Calculated properties

| Compound | Method | Remark | Shortest bond from adsorbate Si to surface Nb [Å] | Shortest bond from adsorbate I to surface Si [Å] | Shortest bond from adsorbate I to surface Nb [Å] | F-Si bond length within the adsorbate [Å] | Longest Si-I bond length within the adsorbate [Å] |
|---|---|---|---|---|---|---|---|
| SiFI2 on Si-terminated NbSi2(10-12) | rev-vdW-DF2 | some starts fell apart, so it may be short-lived | 2.56 | 3.08 | 3.12 | 1.62 | 2.70 |